{"compound": "Hf₂LaRbO₆", "space_group": "P4/nbm", "method": "r²SCAN", "D_calc [g cm⁻³]": 8.07, "E_coh [eV per atom]": 6.97}
{"compound": "MoTaSr₂O₆", "space_group": "P2₁/c", "method": "r2SCAN+U", "D_calc [g cm⁻³]": 6.93, "decomposition energy ΔEd (compound minus competing phases) [meV per atom]": -59}